{"formula": "rhombohedral S2Se2TeZn5", "sg": "#160", "xc": "PBEsol", "lattice constant a [Å]": 3.969, "lattice constant c [Å]": 48.76, "volumetric mass density [g/cc]": 5.067, "mean nearest-neighbor separation [Å]": 2.395, "shortest interatomic distance [Å]": 2.321}
{"formula": "orthorhombic B2FeNi", "sg": "#26", "case": "(010) face, 7.8 Å thick film", "xc": "PBE", "remark": "doubtful", "density of states within about 0.2 eV of the Fermi energy [states/eV per atom]": 0.792}
{"formula": "trigonal CrMnTe2", "sg": "#164", "case": "(10-10) face, 7.1 Å thick film", "xc": "PBEsol", "work function φ [eV]": 4.50}
{"formula": "trigonal Cd2Te3Zn", "sg": "#156", "case": "Ga_Zn, sublattice concentration 1/4", "xc": "SevenNet-l3i5+D3(BJ) (machine-learned potential)", "substitution energy [eV]": 0.29}
{"formula": "L12 Co3Ti", "sg": "#221", "xc": "PBE", "density of states within about 0.2 eV of the Fermi energy [states/eV per atom]": 1.369, "⟨vF⟩ [10⁵ m/s]": 2.361, "spin polarization near the Fermi level [%]": -34.00, "maximum local spin moment [Bohr magnetons]": 0.849}
{"formula": "cubic diamond (carbon)", "case": "P_C, sublattice concentration 1/54", "xc": "LDA", "substitution energy [eV]": 6.44}
{"formula": "rhombohedral HgMgTe2", "sg": "#160", "case": "(11-20) face, 4.6 Å thick film", "xc": "LDA", "conduction band minimum below the vacuum level [eV]": 3.65}
{"formula": "Si2N2O", "sg": "Cmc21", "case": "(010) surface, 8.3 Å film", "xc": "PBEsol", "surface energy γ [J m⁻²]": 2.19}
{"formula": "In2S2Te", "sg": "C2", "xc": "SCAN", "volume per atom [Å³ per atom]": 25.5}
{"formula": "wurtzite mercury telluride", "case": "(10-10) face, 4.0 Å thick film", "xc": "revPBE", "conduction band minimum below the vacuum level [eV]": 3.87, "lab value": "HgTe (F-43m): electron affinity 5.5 eV"}
{"formula": "epsilon-gallium selenide", "case": "ultrathin sheet, 1L", "xc": "r2SCAN", "conduction band minimum below the vacuum level [eV]": 3.62, "lab value": "GaSe (phase not stated): electron affinity 3.35 eV"}
{"formula": "monoclinic Pb6S5Se", "sg": "#12", "xc": "PET-OMat-S (machine-learned potential)", "min. optical phonon freq. at Γ (imag. as negative) [cm⁻¹]": 23.33}
{"formula": "Heusler Ni2MnSn", "sg": "Fm-3m", "case": "(110) surface, 6.3 Å film", "xc": "PBEsol", "density of states within about 0.2 eV of the Fermi energy [states/eV per atom]": 0.588, "spin polarization near the Fermi level [%]": -18.09, "maximum local spin moment [Bohr magnetons]": 3.666}
{"formula": "cubic AuGe2", "sg": "#225", "xc": "PBEsol", "density of states within about 0.2 eV of the Fermi energy [states/eV per atom]": 0.517, "⟨vF⟩ [10⁵ m/s]": 8.649}
{"formula": "orthorhombic Al2AsGaLa2", "sg": "#44", "case": "(010) face, 8.7 Å thick film", "xc": "PBEsol", "mean nearest-neighbor separation [Å]": 2.682, "slab thickness between the outermost nuclei [Å]": 7.016, "shortest interatomic distance [Å]": 2.447}
{"formula": "monoclinic AlGaInN3", "sg": "#4", "xc": "PET-OMat-S+D3(BJ) (machine-learned potential)", "volume per atom [Å³ per atom]": 12.3}
{"formula": "Pt2GeSi", "sg": "Pmn21", "case": "(100) surface, 5.5 Å film", "xc": "PBE", "surface energy γ [J m⁻²]": 1.22}
{"formula": "cubic scandium nitride", "xc": "PET-OMAD-S (machine-learned potential)", "enthalpy of formation [eV atom⁻¹]": -2.11, "lab value": "formation enthalpy -68 kcal/mol (298 K)"}
{"formula": "orthorhombic CoNiSi2", "sg": "#31", "case": "(010) face, 15.6 Å thick film", "xc": "r2SCAN", "density of states within about 0.2 eV of the Fermi energy [states/eV per atom]": 0.529}
{"formula": "rutile-type zirconia", "xc": "SevenNet-l3i5 (machine-learned potential)", "enthalpy of formation [eV atom⁻¹]": -3.29, "lab value": "ZrO2 (phase not stated): formation enthalpy -1090 kJ/mol, or -3.78 eV/atom (298 K)"}
{"formula": "tetragonal GeO4Sn", "sg": "#119", "case": "Bi_Sn, sublattice concentration 1/5", "xc": "WC", "remark": "doubtful: the moment doesn't fit the electron count, so bands are partly filled on this k-mesh", "total spin magnetic moment of the cell [Bohr magnetons]": 0.594, "maximum local spin moment [Bohr magnetons]": 0.090}
{"formula": "KNa2AsO4", "sg": "I-42m", "case": "Sn substituting for As, 1 in 4", "xc": "PBE", "remark": "doubtful: it includes the strain energy of another functional's geometry", "substitution energy [eV]": 3.06}
{"formula": "VO2(B)", "sg": "C2/m", "case": "(001) surface, 12.3 Å film", "xc": "PET-OMat-S (machine-learned potential)", "surface energy γ [J m⁻²]": 0.57}
{"formula": "ZrGaH3", "sg": "Cmcm", "case": "(001) surface, 8.2 Å film", "xc": "PBEsol", "remark": "doubtful: the cell's symmetry or starting geometry may have kept it from a lower structure", "density of states within about 0.2 eV of the Fermi energy [states/eV per atom]": 0.228}
{"formula": "orthorhombic Al2Ti", "sg": "#65", "case": "(100) face, 3.9 Å thick film", "xc": "RPBE", "work function φ [eV]": 4.08}
{"formula": "pyrochlore lanthanum dititanate", "sg": "#227", "case": "neutral V_Ti, supercell of 44 atoms", "xc": "r2SCAN", "mean outward NN displacement Δr around the defect [Å]": 0.264, "largest host-atom relaxation distance [Å]": 0.323}
{"formula": "zeta-C3Nb4", "xc": "PBE", "density of states within about 0.4 eV of the Fermi energy [states/eV per atom]": 0.349}
{"formula": "monoclinic Ge3Si2Sn", "sg": "#8", "case": "neutral Sn_Ge (next to 2 Si and 2 Sn), supercell of 30 atoms", "xc": "HSE06@PBE", "calculated max. energy gap near EF [eV]": 0.706, "calculated electronic gap between occupied and empty levels [eV]": 0.706}
{"formula": "tetragonal Cl4H2Mg3", "sg": "#139", "case": "(100) face, 10.9 Å thick film", "xc": "PBE+D3", "ionization energy [eV]": 7.57}
{"formula": "zinc-blende MgSe", "sg": "F-43m", "case": "(110) surface, 12.6 Å film", "xc": "PBEsol", "surface energy γ [J m⁻²]": 0.50}
{"formula": "CuPt-ordered GaInSb2", "case": "Zn_Ga, sublattice concentration 1/7", "xc": "PET-OMat-S (machine-learned potential)", "substitution energy [eV]": 0.20}
{"formula": "1T-TiS2", "sg": "P-3m1", "case": "Bi substituting for Ti, under +1% of biaxial strain in the (0001) plane, 1 in 9", "xc": "rev-vdW-DF2", "substitution energy [eV]": 4.70}